Computed values

ordered Mg$_{0.4}$Cd$_{0.4}$Zn$_{0.2}$Te (R3m)
functional: PET-OMat-S+D3(BJ) (machine-learned potential)
formation energy: -0.53 eV/atom

InGa2AsSb2 (I-4m2)
functional: DFT-PBEsol
formation energy: -0.12 eV/atom

MgHgZn2Te2Se2 (C2)
functional: DFT-PBEsol
formation energy: -0.54 eV/atom

LiYTe$_2$ (R$\bar{3}$m)
functional: DFT-PBEsol
formation energy: -1.32 eV/atom

Ag2InGaS4 (I-4)
functional: DFT-r2SCAN
formation energy: -0.62 eV/atom

ordered Ge$_{0.2}$Si$_{0.8}$C (Imm2)
functional: DFT-PBEsol
formation energy: -0.14 eV/atom

Tl2Ga2S3Te (P3m1)
functional: HSE06+D3(BJ)
formation energy: -0.38 eV/atom

ordered Sn$_{0.5}$Si$_{0.5}$HfO$_4$ (Immm)
functional: TPSS
remark: doubtful: it includes the strain energy of another functional's geometry
formation energy: -2.81 eV/atom

In4Al3As2Sb5 (R3m)
functional: vdW-DF-cx
remark: doubtful: it includes the strain energy of another functional's geometry
formation energy: -0.12 eV/atom

ordered Hf$_{0.5}$Zr$_{0.5}$Au$_4$ (P4/m)
functional: DFT-PBEsol
formation energy: -0.46 eV/atom

zinc hexafluorostannate (P312)
functional: DFT-PBEsol
formation energy: -2.41 eV/atom

KNaLiAsS$_4$ (I$\bar{4}$)
functional: DFT-PBEsol
formation energy: -0.85 eV/atom

Ir$_3$Si (P4/mmm)
functional: DFT-r2SCAN
formation energy: -0.16 eV/atom
experimental value: Ir3Si (I4/mcm): formation enthalpy = -36.7 kcal/mol (298 K)

TiPdNiSi (F-43m)
functional: DFT-PBEsol
formation energy: -0.61 eV/atom

MoRh (P4/mmm)
functional: DFT-HSE06
formation energy: -0.24 eV/atom

Sc$_2$AgAl (Cmcm)
functional: DFT-PBEsol
formation energy: -0.39 eV/atom